Calculated properties

Ga6Se5S (Cm) | PET-OMat-S+D3(BJ) (machine-learned potential) | lowest zone-center optical phonon frequency (negative if imaginary): 52.99 cm^-1